Relaxed structures from a DFT study of the reaction O-Cu(dmap)* + HCOOH → O-Cu(O2CH)* + Hdmap (co-reactant's ligand exchange; following O-H* + Cu(dmap)2 → O-Cu(dmap)* + Hdmap; the grafted Cu is bonded to one O and one OH of the surface; dmap = 1-dimethylamino-2-propoxo) on α-cristobalite SiO2(101) with 4.9 single silanols per nm²

They can include metastable forms and reference structures, such as a clean host or a free molecule. Learned potentials proposed many of the starting structures, and made any amorphous part.

A slab (C6CuH29NO67Si32, net moment 1 μB), relaxed in r2SCAN+rVV10 with the first 40 atoms held:
136
Lattice="12.8567 0 0 -2.0524 12.6918 0 0 0 25" pbc="T T F"
H 7.08 2.814 6
H 3.353 5.987 6
H -0.375 9.16 6
H 8.755 12.333 6
H 1.73 0.184 6.474
H 10.859 3.357 6.474
H 7.132 6.53 6.474
H 3.405 9.703 6.474
O 5.86 1.102 7.332
O 2.133 4.275 7.332
O 11.262 7.448 7.332
O 7.535 10.621 7.332
Si 6.589 2.542 7.355
Si 2.862 5.715 7.355
Si -0.866 8.888 7.355
Si 8.264 12.061 7.355
Si 2.254 0.294 7.843
O 9.266 0.518 7.774
Si 11.383 3.467 7.843
O 5.539 3.691 7.774
Si 7.656 6.64 7.843
O 1.812 6.864 7.774
Si 3.929 9.813 7.843
O 10.942 10.037 7.774
O 0 2.816 7.898
O 9.129 5.989 7.898
O 5.402 9.162 7.898
O 1.675 12.335 7.898
Si 5.232 0.017 8.345
O 2.383 1.84 8.29
Si 1.505 3.19 8.345
O 11.512 5.013 8.29
Si 10.634 6.363 8.345
O 7.785 8.186 8.29
Si 6.907 9.536 8.345
O 4.058 11.358 8.29
O 7.806 2.577 8.414
O 4.078 5.75 8.414
O 0.351 8.923 8.414
O 9.48 12.096 8.414
Si 10.782 11.245 8.847
Si 9.098 1.716 8.852
O 10.407 2.666 8.866
Si 5.376 4.891 8.856
O 6.681 5.846 8.866
Si 1.648 8.067 8.857
O 2.959 9.011 8.864
O -0.771 12.194 8.865
O 5.281 0.689 9.8
O 1.568 3.81 9.835
O 10.652 6.973 9.842
O 6.944 10.143 9.839
O 8.85 1.126 10.337
O 5.175 4.325 10.357
O 1.416 7.538 10.367
O 10.588 10.714 10.362
O 1.952 11.532 11.138
Si 4.665 0.313 11.234
O 0.098 2.1 11.163
Si 0.914 3.495 11.271
O 9.273 5.271 11.296
Si 10.046 6.694 11.311
O 5.59 8.422 11.305
Si 6.344 9.858 11.306
O 3.541 1.416 11.605
O -0.085 4.701 11.65
O 9.041 7.897 11.702
O 5.3 11.031 11.677
O 10.881 0.636 11.938
Si 9.4 1.273 11.851
Si 5.668 4.445 11.896
Si 1.952 7.682 11.89
Si -1.717 10.892 11.87
O 3.428 7.046 11.993
O -0.229 10.307 12.03
O 7.157 3.853 12.068
O 5.857 0.42 12.313
Si 12.376 1.107 12.309
O 9.528 2.827 12.271
O 2.063 3.419 12.412
Si 8.695 4.21 12.385
O 5.735 5.984 12.387
O 11.236 6.694 12.408
Si 4.953 7.395 12.393
O 2.069 9.212 12.397
O 7.532 9.894 12.403
Si 1.325 10.659 12.371
O -1.64 12.439 12.369
Si 3.394 2.556 12.731
O 4.655 3.559 12.802
Si -0.304 5.832 12.785
Si 8.866 9.071 12.807
O 10.146 10.065 12.845
Si 5.063 12.207 12.769
O 8.431 0.453 12.858
O 0.952 6.85 12.86
O 12.454 1.903 13.718
O 1.57 11.471 13.727
O 8.813 4.837 13.878
O 5.123 8.018 13.885
H 4.935 8.954 14.018
O 3.206 1.734 14.15
H 9.698 5.016 14.214
O -0.572 5.121 14.223
O 4.688 11.53 14.204
H -0.439 4.164 14.26
O 8.763 8.487 14.315
H 3.725 11.53 14.333
H 0.105 1.453 14.441
H -0.838 9.509 14.418
H 8.042 7.877 14.496
Cu 0.363 12.524 14.673
H 3.163 2.341 14.948
H 0.845 9.352 14.97
C -0.173 9.579 15.276
H 10.622 11.07 15.331
O 1.066 0.804 15.606
H 11.23 0.288 15.678
N -0.226 10.938 15.844
O 3.062 3.564 15.972
H -0.499 8.856 16.033
H 1.071 2.222 16.081
C -1.617 11.277 16.209
O 0.893 3.186 16.43
C 1.967 3.922 16.377
C 0.328 0.053 16.573
C 11.732 0.493 16.625
H 1.796 4.94 16.748
H 1.694 10.758 16.657
H 11.659 1.561 16.83
H 10.896 10.632 17.028
C 0.691 11.015 16.995
H 0.702 12.022 17.409
H 9.153 12.651 17.419
H 0.781 0.225 17.56
H 0.381 10.309 17.775

A slab (C6CuH29NO67Si32, net moment 1 μB), relaxed in r2SCAN+rVV10 with the first 40 atoms held:
136
Lattice="12.8567 0 0 -2.0524 12.6918 0 0 0 25" pbc="T T F"
H 7.08 2.814 6
H 3.353 5.987 6
H -0.375 9.16 6
H 8.755 12.333 6
H 1.73 0.184 6.474
H 10.859 3.357 6.474
H 7.132 6.53 6.474
H 3.405 9.703 6.474
O 5.86 1.102 7.332
O 2.133 4.275 7.332
O 11.262 7.448 7.332
O 7.535 10.621 7.332
Si 6.589 2.542 7.355
Si 2.862 5.715 7.355
Si -0.866 8.888 7.355
Si 8.264 12.061 7.355
Si 2.254 0.294 7.843
O 9.266 0.518 7.774
Si 11.383 3.467 7.843
O 5.539 3.691 7.774
Si 7.656 6.64 7.843
O 1.812 6.864 7.774
Si 3.929 9.813 7.843
O 10.942 10.037 7.774
O 0 2.816 7.898
O 9.129 5.989 7.898
O 5.402 9.162 7.898
O 1.675 12.335 7.898
Si 5.232 0.017 8.345
O 2.383 1.84 8.29
Si 1.505 3.19 8.345
O 11.512 5.013 8.29
Si 10.634 6.363 8.345
O 7.785 8.186 8.29
Si 6.907 9.536 8.345
O 4.058 11.358 8.29
O 7.806 2.577 8.414
O 4.078 5.75 8.414
O 0.351 8.923 8.414
O 9.48 12.096 8.414
Si 1.649 8.067 8.849
Si 10.782 11.243 8.843
Si 9.098 1.715 8.852
O 10.407 2.667 8.866
Si 5.378 4.89 8.859
O 6.681 5.847 8.866
O 2.957 9.013 8.864
O -0.774 12.197 8.866
O 5.29 0.707 9.793
O 10.638 6.999 9.825
O 6.956 10.152 9.835
O 1.516 3.8 9.851
O 8.862 1.117 10.335
O 1.428 7.507 10.347
O 10.604 10.671 10.343
O 5.198 4.325 10.365
O 1.954 11.558 11.107
Si 4.686 0.329 11.231
O 0.1 2.133 11.283
Si 0.917 3.531 11.33
O 9.338 5.257 11.301
Si 10.06 6.706 11.3
O 5.643 8.413 11.303
Si 6.375 9.858 11.307
O 3.574 1.431 11.63
O 9.019 7.875 11.709
O 5.315 11.014 11.686
Si 9.435 1.251 11.843
O -0.052 4.738 11.775
Si 2.016 7.673 11.844
Si -1.674 10.844 11.839
O 10.909 0.595 11.917
Si 5.718 4.442 11.898
O 3.482 7.013 11.931
O -0.183 10.253 11.995
O 7.21 3.854 12.061
O 5.881 0.408 12.307
Si 12.399 1.045 12.344
O 9.573 2.803 12.265
O 2.175 9.217 12.291
Si 1.373 10.626 12.311
O -1.585 12.395 12.308
O 2.118 3.459 12.421
Si 8.754 4.193 12.385
O 5.787 5.979 12.394
O 11.278 6.778 12.351
Si 4.992 7.382 12.376
O 7.57 9.912 12.397
Si 3.43 2.579 12.747
O 4.712 3.559 12.821
Si -0.282 5.946 12.837
Si 8.889 9.064 12.803
O 10.193 10.028 12.827
Si 5.088 12.199 12.77
O 8.459 0.439 12.853
O 1.019 6.912 12.862
O 1.627 11.39 13.696
O 12.452 1.674 13.829
O 8.886 4.815 13.879
O 5.115 8.009 13.871
H 4.927 8.945 13.996
O 3.223 1.744 14.16
H 9.777 4.965 14.218
O 4.715 11.536 14.211
O -0.652 5.447 14.323
O 8.789 8.51 14.323
H -0.749 9.234 14.289
H 3.752 11.509 14.329
H 0.097 1.161 14.503
H 8.096 7.871 14.511
Cu 0.355 12.24 14.687
H 0.944 9.088 14.818
H 3.085 2.272 14.962
H 0.064 5.334 14.989
C -0.077 9.271 15.143
H 10.68 10.705 15.302
H 0.099 3.184 15.597
O 1.087 0.451 15.669
H 9.231 12.636 15.708
N -0.16 10.592 15.793
H -0.373 8.495 15.858
C 1.029 3.593 16.024
O 1.252 4.783 16.064
H 1.517 1.744 16.215
C -1.556 10.888 16.182
O 1.885 2.686 16.455
H 1.775 10.422 16.573
C -1.685 12.338 16.609
C 11.769 0.068 16.678
C 0.77 10.632 16.936
H 11.685 1.116 16.972
H 10.978 10.201 16.975
H 0.756 11.613 17.408
H 9.18 12.158 17.413
H -1.228 12.476 17.6
H 0.489 9.872 17.674

A slab (C6CuH29NO67Si32, net moment 1 μB), relaxed in r2SCAN+rVV10 with the first 40 atoms held:
136
Lattice="12.8567 0 0 -2.0524 12.6918 0 0 0 25" pbc="T T F"
H 7.08 2.814 6
H 3.353 5.987 6
H -0.375 9.16 6
H 8.755 12.333 6
H 1.73 0.184 6.474
H 10.859 3.357 6.474
H 7.132 6.53 6.474
H 3.405 9.703 6.474
O 5.86 1.102 7.332
O 2.133 4.275 7.332
O 11.262 7.448 7.332
O 7.535 10.621 7.332
Si 6.589 2.542 7.355
Si 2.862 5.715 7.355
Si -0.866 8.888 7.355
Si 8.264 12.061 7.355
Si 2.254 0.294 7.843
O 9.266 0.518 7.774
Si 11.383 3.467 7.843
O 5.539 3.691 7.774
Si 7.656 6.64 7.843
O 1.812 6.864 7.774
Si 3.929 9.813 7.843
O 10.942 10.037 7.774
O 0 2.816 7.898
O 9.129 5.989 7.898
O 5.402 9.162 7.898
O 1.675 12.335 7.898
Si 5.232 0.017 8.345
O 2.383 1.84 8.29
Si 1.505 3.19 8.345
O 11.512 5.013 8.29
Si 10.634 6.363 8.345
O 7.785 8.186 8.29
Si 6.907 9.536 8.345
O 4.058 11.358 8.29
O 7.806 2.577 8.414
O 4.078 5.75 8.414
O 0.351 8.923 8.414
O 9.48 12.096 8.414
Si 10.782 11.244 8.846
Si 9.098 1.715 8.853
O 10.408 2.666 8.867
Si 5.38 4.891 8.858
O 6.681 5.849 8.866
Si 1.647 8.066 8.854
O 2.957 9.011 8.865
O -0.773 12.198 8.865
O 5.299 0.705 9.792
O 10.633 7.026 9.809
O 6.957 10.148 9.837
O 1.509 3.779 9.861
O 8.856 1.12 10.336
O 5.209 4.331 10.368
O 1.419 7.51 10.355
O 10.606 10.691 10.353
O 1.941 11.565 11.104
Si 4.684 0.329 11.224
O 9.385 5.267 11.294
Si 10.065 6.736 11.285
O 5.613 8.429 11.304
Si 6.364 9.866 11.306
O 0.131 2.141 11.397
Si 0.937 3.539 11.354
O 3.578 1.445 11.605
O 8.998 7.879 11.694
O 5.313 11.035 11.668
Si 9.432 1.254 11.843
O -0.029 4.755 11.781
O 10.9 0.584 11.906
Si 5.74 4.463 11.896
O 3.462 7.018 11.946
Si 1.994 7.677 11.859
Si -1.691 10.866 11.857
O -0.199 10.277 12.017
O 7.238 3.901 12.065
O 5.87 0.414 12.31
O 9.58 2.808 12.256
O 11.303 6.856 12.306
O 2.151 9.224 12.3
Si 1.359 10.639 12.315
Si 12.362 1.046 12.416
O 2.156 3.483 12.432
Si 8.79 4.213 12.384
O 5.775 5.999 12.396
Si 4.971 7.397 12.381
O 7.547 9.906 12.408
O -1.606 12.407 12.356
Si 3.466 2.588 12.728
O 4.749 3.56 12.819
Si -0.311 5.968 12.827
Si 8.873 9.06 12.801
O 10.166 10.036 12.824
Si 5.083 12.208 12.765
O 8.447 0.455 12.855
O 1.007 6.914 12.89
O 1.646 11.403 13.694
O 12.225 1.569 13.926
O 8.952 4.845 13.87
O 5.085 8.022 13.877
H 4.95 8.969 13.996
O 3.29 1.738 14.143
H 9.857 5.001 14.176
O 4.707 11.526 14.198
O -0.791 5.453 14.275
O 8.789 8.477 14.309
H 3.741 11.483 14.296
H -0.051 2.198 14.393
H -1.066 9.577 14.447
H 8.19 7.741 14.463
H -0.265 4.75 14.741
H 0.653 9.213 14.737
Cu 0.533 12.426 14.717
H 3.191 2.279 14.957
C -0.283 9.517 15.199
O 0.581 3.563 15.371
H 10.731 11.263 15.6
O 1.508 0.722 15.925
H -0.573 8.771 15.947
N -0.107 10.825 15.856
C 1.619 3.826 16.005
H 1.844 1.671 16.213
H 1.85 4.881 16.232
H 11.714 0.682 16.251
O 2.456 2.964 16.42
H 1.86 10.367 16.395
C -1.396 11.289 16.414
C 0.779 0.012 16.939
C 0.948 10.711 16.879
C 12.287 0.657 17.177
H 11.123 10.603 17.202
H 1.135 11.674 17.351
H 12.412 1.68 17.532
H 0.651 9.987 17.647
H 1.369 0.028 17.863
H 11.734 0.097 17.933

A slab (C6CuH29NO67Si32, net moment 1 μB), relaxed in r2SCAN+rVV10 with the first 40 atoms held:
136
Lattice="12.8567 0 0 -2.0524 12.6918 0 0 0 25" pbc="T T F"
H 7.08 2.814 6
H 3.353 5.987 6
H -0.375 9.16 6
H 8.755 12.333 6
H 1.73 0.184 6.474
H 10.859 3.357 6.474
H 7.132 6.53 6.474
H 3.405 9.703 6.474
O 5.86 1.102 7.332
O 2.133 4.275 7.332
O 11.262 7.448 7.332
O 7.535 10.621 7.332
Si 6.589 2.542 7.355
Si 2.862 5.715 7.355
Si -0.866 8.888 7.355
Si 8.264 12.061 7.355
Si 2.254 0.294 7.843
O 9.266 0.518 7.774
Si 11.383 3.467 7.843
O 5.539 3.691 7.774
Si 7.656 6.64 7.843
O 1.812 6.864 7.774
Si 3.929 9.813 7.843
O 10.942 10.037 7.774
O 0 2.816 7.898
O 9.129 5.989 7.898
O 5.402 9.162 7.898
O 1.675 12.335 7.898
Si 5.232 0.017 8.345
O 2.383 1.84 8.29
Si 1.505 3.19 8.345
O 11.512 5.013 8.29
Si 10.634 6.363 8.345
O 7.785 8.186 8.29
Si 6.907 9.536 8.345
O 4.058 11.358 8.29
O 7.806 2.577 8.414
O 4.078 5.75 8.414
O 0.351 8.923 8.414
O 9.48 12.096 8.414
Si 10.781 11.243 8.846
Si 9.096 1.715 8.851
O 10.406 2.665 8.867
Si 5.379 4.892 8.854
O 6.681 5.848 8.865
Si 1.648 8.068 8.857
O 2.959 9.011 8.864
O -0.773 12.196 8.865
O 5.291 0.683 9.801
O 1.546 3.798 9.848
O 10.648 6.986 9.835
O 6.95 10.149 9.836
O 8.832 1.119 10.329
O 5.196 4.328 10.358
O 1.421 7.538 10.368
O 10.596 10.691 10.353
O 1.937 11.543 11.147
Si 4.67 0.313 11.234
O 0.096 2.102 11.21
Si 0.915 3.495 11.302
O 9.311 5.261 11.293
Si 10.052 6.7 11.306
O 5.591 8.43 11.293
Si 6.348 9.863 11.302
O 3.56 1.436 11.588
O -0.063 4.705 11.719
O 9.025 7.883 11.703
O 5.3 11.033 11.672
Si 9.405 1.254 11.834
O 10.879 0.597 11.882
Si 5.703 4.462 11.891
Si 1.969 7.687 11.885
Si -1.709 10.867 11.86
O 3.442 7.04 11.981
O -0.223 10.276 12.03
O 7.189 3.87 12.077
O 5.857 0.416 12.319
Si 12.36 1.066 12.311
O 9.55 2.806 12.253
O -1.626 12.417 12.342
O 2.081 3.411 12.434
Si 8.738 4.199 12.385
O 5.762 6.001 12.38
O 11.255 6.735 12.384
Si 4.964 7.402 12.383
O 2.095 9.219 12.386
O 7.531 9.892 12.403
Si 1.324 10.653 12.376
Si 3.433 2.571 12.717
O 4.681 3.586 12.798
Si -0.304 5.876 12.811
Si 8.863 9.063 12.806
O 10.144 10.053 12.834
Si 5.067 12.205 12.769
O 8.436 0.448 12.854
O 0.98 6.862 12.869
O 1.557 11.453 13.74
O 12.36 1.781 13.755
O 8.89 4.818 13.877
O 5.121 8.026 13.877
H 4.943 8.964 14.007
O 3.313 1.736 14.137
H 9.789 4.943 14.206
O 4.695 11.525 14.204
O -0.669 5.272 14.272
O 8.765 8.487 14.317
H 3.733 11.518 14.331
H 0.097 1.404 14.445
H 8.084 7.833 14.492
H -1.075 9.692 14.546
H -0.179 4.516 14.624
Cu 0.411 12.582 14.679
H 3.373 2.304 14.954
H 0.632 9.398 14.952
C -0.335 9.706 15.342
O 1.195 0.967 15.62
H 10.598 11.347 15.578
H 1.204 2.431 15.748
O 1.085 3.473 15.844
N -0.225 11.064 15.906
O 3.322 3.527 16.041
H 11.383 0.707 16.053
C 2.23 4.07 16.054
H -0.651 9.01 16.128
H 2.116 5.145 16.243
C -1.545 11.522 16.388
H 1.737 10.73 16.544
C 0.548 0.313 16.709
C 12.008 0.864 16.934
C 0.793 11.063 16.971
H 12.047 1.934 17.139
H 10.998 10.927 17.256
H 0.92 12.064 17.381
H 1.143 0.479 17.619
H 11.539 0.371 17.787
H 0.498 10.38 17.777

A slab (C5CuH27NO65Si32, net moment 1 μB), relaxed in r2SCAN+rVV10 with the first 40 atoms held:
131
Lattice="12.8567 0 0 -2.0524 12.6918 0 0 0 25" pbc="T T F"
H 7.08 2.814 6
H 3.353 5.987 6
H -0.375 9.16 6
H 8.755 12.333 6
H 1.73 0.184 6.474
H 10.859 3.357 6.474
H 7.132 6.53 6.474
H 3.405 9.703 6.474
O 5.86 1.102 7.332
O 2.133 4.275 7.332
O 11.262 7.448 7.332
O 7.535 10.621 7.332
Si 6.589 2.542 7.355
Si 2.862 5.715 7.355
Si -0.866 8.888 7.355
Si 8.264 12.061 7.355
Si 2.254 0.294 7.843
O 9.266 0.518 7.774
Si 11.383 3.467 7.843
O 5.539 3.691 7.774
Si 7.656 6.64 7.843
O 1.812 6.864 7.774
Si 3.929 9.813 7.843
O 10.942 10.037 7.774
O 0 2.816 7.898
O 9.129 5.989 7.898
O 5.402 9.162 7.898
O 1.675 12.335 7.898
Si 5.232 0.017 8.345
O 2.383 1.84 8.29
Si 1.505 3.19 8.345
O 11.512 5.013 8.29
Si 10.634 6.363 8.345
O 7.785 8.186 8.29
Si 6.907 9.536 8.345
O 4.058 11.358 8.29
O 7.806 2.577 8.414
O 4.078 5.75 8.414
O 0.351 8.923 8.414
O 9.48 12.096 8.414
Si 10.782 11.245 8.849
Si 9.099 1.716 8.854
O 10.407 2.668 8.866
Si 5.377 4.892 8.855
O 6.681 5.846 8.866
Si 1.647 8.066 8.856
O 2.957 9.012 8.865
O -0.771 12.195 8.864
O 5.273 0.684 9.804
O 1.566 3.814 9.831
O 10.645 6.98 9.839
O 6.943 10.146 9.837
O 8.869 1.129 10.343
O 5.177 4.329 10.358
O 1.414 7.52 10.359
O 10.593 10.719 10.365
Si 4.652 0.339 11.245
O 0.093 2.117 11.184
O 1.907 11.572 11.169
Si 0.893 3.521 11.261
O 9.252 5.294 11.296
Si 10.028 6.716 11.306
O 5.543 8.456 11.296
Si 6.321 9.879 11.298
O 3.561 1.478 11.613
O -0.112 4.731 11.607
O 9.026 7.924 11.688
O 5.291 11.069 11.651
Si 9.404 1.29 11.863
Si 5.669 4.476 11.895
Si 1.94 7.672 11.884
Si -1.727 10.904 11.878
O 10.885 0.663 11.988
O 3.415 7.032 12.005
O 7.148 3.869 12.087
O -0.248 10.3 12.058
O 5.84 0.436 12.328
Si 12.388 1.127 12.346
O 9.522 2.849 12.269
O 2.046 3.483 12.405
Si 8.689 4.23 12.39
O 5.747 6.019 12.365
O 11.215 6.718 12.406
Si 4.937 7.415 12.386
O 2.066 9.21 12.359
O 7.498 9.901 12.407
Si 1.311 10.65 12.383
O -1.634 12.453 12.368
Si 3.376 2.625 12.723
O 4.641 3.62 12.817
Si -0.331 5.841 12.765
Si 8.842 9.09 12.802
O 10.111 10.096 12.841
Si 5.055 12.224 12.766
O 8.418 0.476 12.86
O 0.931 6.851 12.855
O 12.498 1.922 13.75
O 1.571 11.411 13.764
O 8.82 4.857 13.883
O 5.113 8.032 13.881
H 4.932 8.969 14.019
O 3.152 1.804 14.142
H -0.487 4.119 14.163
H 9.712 5.029 14.207
O -0.617 5.079 14.175
O 4.69 11.523 14.191
O 8.749 8.498 14.307
H 3.728 11.504 14.323
H 0.194 1.502 14.482
H 8.035 7.88 14.489
H -1.144 9.609 14.556
Cu 0.346 12.459 14.668
H 2.558 2.19 14.802
H 0.561 9.301 14.965
C -0.406 9.616 15.354
O 1.174 0.879 15.54
H 10.541 11.274 15.575
N -0.286 10.972 15.916
H 11.364 0.679 15.972
H -0.726 8.921 16.138
C -1.603 11.466 16.382
C 0.522 0.272 16.641
H 1.671 10.629 16.571
C 11.993 0.858 16.846
H 12.062 1.935 17.003
C 0.723 10.966 16.988
H 10.933 10.903 17.269
H 0.849 11.966 17.4
H 1.113 0.456 17.552
H 11.512 0.414 17.719
H 0.418 10.284 17.791

A slab (CCuH16O66Si32, net moment 1 μB), relaxed in r2SCAN+rVV10 with the first 40 atoms held:
116
Lattice="12.8567 0 0 -2.0524 12.6918 0 0 0 25" pbc="T T F"
H 7.08 2.814 6
H 3.353 5.987 6
H -0.375 9.16 6
H 8.755 12.333 6
H 1.73 0.184 6.474
H 10.859 3.357 6.474
H 7.132 6.53 6.474
H 3.405 9.703 6.474
O 5.86 1.102 7.332
O 2.133 4.275 7.332
O 11.262 7.448 7.332
O 7.535 10.621 7.332
Si 6.589 2.542 7.355
Si 2.862 5.715 7.355
Si -0.866 8.888 7.355
Si 8.264 12.061 7.355
Si 2.254 0.294 7.843
O 9.266 0.518 7.774
Si 11.383 3.467 7.843
O 5.539 3.691 7.774
Si 7.656 6.64 7.843
O 1.812 6.864 7.774
Si 3.929 9.813 7.843
O 10.942 10.037 7.774
O 0 2.816 7.898
O 9.129 5.989 7.898
O 5.402 9.162 7.898
O 1.675 12.335 7.898
Si 5.232 0.017 8.345
O 2.383 1.84 8.29
Si 1.505 3.19 8.345
O 11.512 5.013 8.29
Si 10.634 6.363 8.345
O 7.785 8.186 8.29
Si 6.907 9.536 8.345
O 4.058 11.358 8.29
O 7.806 2.577 8.414
O 4.078 5.75 8.414
O 0.351 8.923 8.414
O 9.48 12.096 8.414
Si 9.099 1.717 8.85
Si 5.377 4.892 8.85
O 10.409 2.666 8.867
O 6.681 5.846 8.865
Si 1.65 8.068 8.855
O 2.956 9.017 8.863
Si 10.779 11.241 8.854
O -0.773 12.194 8.864
O 5.265 0.663 9.821
O 1.554 3.808 9.834
O 10.66 6.964 9.848
O 6.951 10.164 9.827
O 8.846 1.137 10.334
O 5.173 4.315 10.344
O 1.449 7.524 10.363
O 10.577 10.703 10.362
O 0.13 2.107 11.246
O 1.86 11.597 11.216
Si 4.65 0.342 11.27
Si 0.909 3.525 11.278
O 9.273 5.257 11.285
Si 10.034 6.687 11.31
O 5.546 8.46 11.253
Si 6.327 9.88 11.282
O -0.11 4.721 11.632
O 5.29 11.065 11.636
O 3.587 1.5 11.662
O 9.025 7.886 11.687
Si 9.409 1.273 11.843
O 10.886 0.624 11.907
Si 5.705 4.476 11.865
Si 1.979 7.684 11.886
Si -1.749 10.848 11.885
O 7.168 3.823 12.025
O 3.453 7.049 12.036
O -0.268 10.233 12.02
Si 12.378 1.061 12.332
O 9.555 2.825 12.282
O 5.812 6.026 12.3
O 5.827 0.388 12.375
O 2.076 3.526 12.403
Si 8.697 4.199 12.375
O 11.203 6.656 12.436
Si 4.993 7.413 12.364
O 2.08 9.224 12.365
O 7.497 9.884 12.391
Si 1.261 10.624 12.384
O -1.64 12.402 12.365
Si 3.409 2.679 12.748
O 8.425 0.469 12.843
O 4.674 3.669 12.818
Si -0.299 5.853 12.778
O 0.967 6.85 12.84
Si 8.822 9.048 12.81
O 10.102 10.033 12.842
Si 5.075 12.201 12.771
O 12.455 1.717 13.817
O 1.448 11.382 13.791
H 12.15 2.624 13.93
O 8.752 4.822 13.868
O 5.241 8.013 13.855
H 5.019 8.934 14.036
O 3.183 1.968 14.21
O -0.538 5.111 14.211
H 9.583 5.161 14.213
O 4.801 11.48 14.205
O 8.661 8.431 14.293
Cu 2.726 0.125 14.539
H 7.823 8.001 14.492
H 3.869 11.453 14.451
H 0.214 4.953 14.789
H 2.501 2.451 14.923
O 1.569 2.752 15.839
O 1.541 0.506 15.923
C 1.136 1.66 16.263
H 0.335 1.667 17.014

A slab (CCuH16O66Si32, net moment 1 μB), relaxed in r2SCAN+rVV10 with the first 40 atoms held:
116
Lattice="12.8567 0 0 -2.0524 12.6918 0 0 0 25" pbc="T T F"
H 7.08 2.814 6
H 3.353 5.987 6
H -0.375 9.16 6
H 8.755 12.333 6
H 1.73 0.184 6.474
H 10.859 3.357 6.474
H 7.132 6.53 6.474
H 3.405 9.703 6.474
O 5.86 1.102 7.332
O 2.133 4.275 7.332
O 11.262 7.448 7.332
O 7.535 10.621 7.332
Si 6.589 2.542 7.355
Si 2.862 5.715 7.355
Si -0.866 8.888 7.355
Si 8.264 12.061 7.355
Si 2.254 0.294 7.843
O 9.266 0.518 7.774
Si 11.383 3.467 7.843
O 5.539 3.691 7.774
Si 7.656 6.64 7.843
O 1.812 6.864 7.774
Si 3.929 9.813 7.843
O 10.942 10.037 7.774
O 0 2.816 7.898
O 9.129 5.989 7.898
O 5.402 9.162 7.898
O 1.675 12.335 7.898
Si 5.232 0.017 8.345
O 2.383 1.84 8.29
Si 1.505 3.19 8.345
O 11.512 5.013 8.29
Si 10.634 6.363 8.345
O 7.785 8.186 8.29
Si 6.907 9.536 8.345
O 4.058 11.358 8.29
O 7.806 2.577 8.414
O 4.078 5.75 8.414
O 0.351 8.923 8.414
O 9.48 12.096 8.414
Si 9.103 1.718 8.845
Si 5.38 4.895 8.849
Si 10.775 11.238 8.85
O 10.409 2.67 8.866
O 6.681 5.849 8.864
Si 1.648 8.067 8.858
O 2.955 9.017 8.863
O -0.775 12.191 8.865
O 5.289 0.64 9.836
O 1.551 3.785 9.848
O 10.648 6.998 9.828
O 6.938 10.17 9.826
O 8.876 1.126 10.327
O 5.197 4.324 10.348
O 10.538 10.673 10.34
O 1.442 7.517 10.363
O 1.824 11.598 11.215
Si 4.636 0.326 11.269
O 0.095 2.123 11.274
Si 0.908 3.522 11.301
O 9.276 5.303 11.278
Si 10.029 6.737 11.294
O 5.517 8.486 11.257
Si 6.316 9.894 11.283
O 3.6 1.514 11.644
O 5.287 11.088 11.647
O -0.088 4.735 11.655
O 8.998 7.918 11.671
Si 9.414 1.313 11.838
Si 5.719 4.514 11.87
Si 1.957 7.681 11.894
O -0.292 10.184 11.943
Si 11.093 10.824 11.853
O 10.869 0.63 11.991
O 3.435 7.05 12.038
O 7.183 3.875 12.07
O 9.573 2.868 12.226
Si 12.39 1.045 12.34
O 5.81 6.065 12.299
O -1.648 12.381 12.294
O 5.771 0.341 12.438
O 2.07 3.477 12.437
Si 8.727 4.241 12.376
O 11.223 6.75 12.382
Si 4.967 7.439 12.371
O 2.067 9.227 12.353
O 7.484 9.909 12.392
Si 1.212 10.605 12.366
Si 3.437 2.682 12.746
O 8.37 0.57 12.826
O 4.677 3.703 12.808
Si -0.333 5.881 12.777
Si 8.806 9.065 12.808
O 10.087 10.046 12.843
Si 5.09 12.213 12.783
O 0.948 6.86 12.855
O 12.525 1.779 13.793
O 1.267 11.34 13.789
O 8.851 4.839 13.874
O 5.208 8.043 13.859
H 4.935 8.947 14.053
O 3.365 1.931 14.217
H 9.728 5.078 14.195
O -0.683 5.178 14.202
O 4.922 11.435 14.196
H -0.344 4.288 14.341
O 8.646 8.45 14.291
Cu 4.049 0.119 14.476
H 7.824 7.989 14.484
H 12.462 1.226 14.574
H 3.864 2.393 15.026
H 4.663 11.961 14.965
O 5.409 0.581 15.688
O 4.741 2.683 16.116
C 5.5 1.723 16.274
H 6.342 1.808 16.975
